Crystal & Space group & Functional & Remark & Formation enthalpy [eV/atom] \\
\hline
Mg$_{2}$AlNbO$_{6}$ & Fm-3m, No. 225 & WC & - & -2.48 \\
MgPt$_{3}$Ag$_{2}$ & P-3m1, No. 164 & MS0 & - & -0.16 \\
TiTaNbMo3 & Cmm2 & rev-vdW-DF2 & - & -0.09 \\
ordered YSi$_{0.75}$Ge$_{1.25}$ & C2, No. 5 & r²SCAN & - & -0.56 \\
HfW$_{2}$VC$_{4}$ & P4/mmm, No. 123 & r²SCAN & - & -0.31 \\
Cu$_{2}$Sn & Fm-3m, No. 225 & SCAN & - & 0.24 \\
TiRuRhGe & F-43m, No. 216 & WC & doubtful: it includes the strain energy of another functional's geometry & -0.65 \\
Rb2HfCl4Br2 & I4/mmm & GAM & - & -1.80 \\